crystal	space group	case	theory	remark	work function φ [eV]
ScZrTiAl	P4/nmm	(1 0 0) surface, t_film = 6.2 Å	DFT-HSE06	-	3.56
WPd5Cu4	P4/mmm	(110) surface, 7.9 Å film	HISS	-	4.80
VPt₇	I4/mmm	(1 0 0) surface, t_film = 9.7 Å	DFT-r2SCAN	-	5.41
CoAu2CuSn4	P3m1	(11-20) surface, 10.3 Å film	r2SCAN+rVV10	-	4.60
AgCu₃	Imma	(0 0 1) surface, t_film = 14.8 Å	DFT-HSE06	-	4.39
Sc₂NiAs	-	(010) slab, thickness: approx. 9 Å, indexing: ordered cell, substitution: Pd for outermost Ni	DFT-HSE06	-	4.03
YCo₄Sn₂Ge₄	I4̄2m	(1 0 0) surface, t_film = 9.8 Å	rev-vdW-DF2	-	4.68
Mg₄Sn₃	Immm	(1 0 0) surface, t_film = 4.9 Å	DFT-PBEsol	-	3.90
HgBi2	P-3m1	(10-10) surface, 7.8 Å film	v2-sregTM	-	4.18
BaRh₂Zn₂	I4/mmm	(1 0 0) surface, t_film = 6.7 Å	DFT-HSE06	-	3.46
PdIn	C2/m	(1 0 0) surface, t_film = 17.7 Å	HISS	-	4.23
TaMoS₂Se₂	Pmc2₁	isolated sheet, 2-layer	rVV10	doubtful	5.83
TiIr	-	(010) film, about 8 Å thick ({110} on the underlying tetragonal axes), with Ni for the outermost Ir	DFT-r2SCAN	-	4.06
Ti₂CoPd	P4/mmm	(1 1 0) surface, t_film = 7.9 Å	DFT-PBEsol	-	4.07
V4ZnGeC2	P-6m2	(11-20) surface, 4.4 Å film	DFT-HSE06	-	4.07
CoNi₂Zn	I4/mmm	(1 0 0) surface, t_film = 5.3 Å	DFT-HSE06	doubtful: the cells may be in different spin or electronic states, so their differences needn't come from the stated change	4.29